Computed values

Q: What does r2SCAN give for a defect pair of a F-on-O substitution and H at an interstitial site in cubic Y₂O₃ in Ia3̄, No. 206 (defect charge of 0) (remark: such values missed their lab check, which had only other elements)?
A: The initial-state Y 3d binding-energy shift from the perfect crystal (one atom 4.0 Å from the defect's centre, the higher in value of 2 sorts there) is 0.29 eV.